1. CH3C(CH2)CH2 adsorbate on Mo(110): rev-vdW-DF2 (remark: this method missed its lab check) formation energy relative to CH4(g) and H2(g) 1.50 eV
2. Ru(CH3C(CH2)CH3)Cl(CO)3 adsorbed on a (100)-oriented, aluminum-terminated RuAl substrate: optB88-vdW//rev-vdW-DF2 (remark: the same calculation in rev-vdW-DF2 missed its lab check) formation energy relative to Ru(s), CH4(g), H2O(g), HCl(g) and H2(g) 5.29 eV
3. cyclo[CCH2CH2CHCHCH2CH2CH] adsorbed on Ru(0001): r2SCAN+rVV10//rev-vdW-DF2 (remark: the same calculation in rev-vdW-DF2 missed its lab check) formation energy relative to CH4(g) and H2(g) 6.61 eV
4. one N atom replacing one O atom in a-InGaZnO4 cooled at a rate of 270 K ps⁻¹, at an O site originally bonded to Zn at 1.89 Å, Zn at 1.95 Å, Zn at 2.10 Å, In at 2.17 Å, Fermi level at the conduction band minimum, against ½N2 and ½O2: DD-PBE0 (remark: a learned potential made the glass; not checked against measurements, and a related check on crystals missed; a single hole may be bound too weakly; one site in one model) formation energy of the defect in the 0 charge state 4.59 eV